{"formula": "PbCdS2", "sg": "Pmn21", "case": "(100) surface, 5.8 Å film", "xc": "LDA", "electron affinity χ [eV]": 4.6}
{"formula": "Al4B2O", "sg": "Cm", "xc": "r²SCAN", "mean B NN distance [Å]": 1.905, "mean Al NN distance [Å]": 1.913}
{"formula": "cubic CsO4Cl (001)", "case": "12.1 Å film", "xc": "LDA", "calculated VBM–CBM gap [eV]": 5.4}
{"formula": "MoSSe", "sg": "P-3m1", "case": "two-dimensional (2D) nanosheet, 3 layers", "xc": "r²SCAN", "remark": "doubtful", "electron affinity χ [eV]": 3.9}
{"formula": "MoSeTe", "sg": "R3m", "xc": "r2SCAN+D3(BJ)", "calculated VBM–CBM gap [eV]": 0.8}
{"formula": "Fe4SeTe3", "sg": "Amm2", "case": "two-dimensional (2D) nanosheet, 1 layer", "xc": "LDA", "remark": "doubtful", "work function Φ [eV]": 4.4}
{"formula": "Ti5NbRu6", "sg": "I4/mmm", "case": "neutral Ti-on-Ru antisite (next to 2 Nb and 6 Ti), 24-atom cell", "xc": "r²SCAN", "average outward displacement of the defect's nearest neighbors [Å]": 0.012, "maximum host-atom displacement [Å]": 0.023}
{"formula": "MnCo2Ni", "sg": "Pmm2", "case": "(110) surface, 8.2 Å film", "xc": "LDA", "density of states within about 0.2 eV of the Fermi energy [states/eV per atom]": 1.567, "spin polarisation near the Fermi level [%]": -17.57, "maximum atom-resolved spin moment [μ_B]": 3.448}